DFT results

Q: What does DFT-r2SCAN give for Mg_Ga at the As core of the vacancy-type Frank partial in GaAs (gallium arsenide) (space group #216) (Burgers vector b = 1/3⟨111⟩, dislocation line ∥ ⟨110⟩, stacking fault plane (111), most stable core found, defect spacing along the line 16.0 Å)?
A: The nearest-neighbour distance of Mg in the bulk, charge state -1 is 2.54 Å and the q_Löwdin(Mg), bulk, defect charge -1 is 1.43 e.

Q: What does DFT-PBEsol give for Mg substituting for Ta at a ⟨100⟩ edge dislocation in Ta (tantalum) (space group #229) (⟨100⟩(011) slip system, dislocation line along ⟨011⟩, one defect every 9.3 Å along the dislocation)?
A: The distance between Mg and its closest neighboring atom at the core is 2.75 Å, the Löwdin Q(Mg), core site is 1.16 e, the core-centre distance of the minimum-energy site is 1.6 Å and the excess Voronoi volume of the lowest-energy site, evaluated in the undecorated dislocation core is 23.6 %.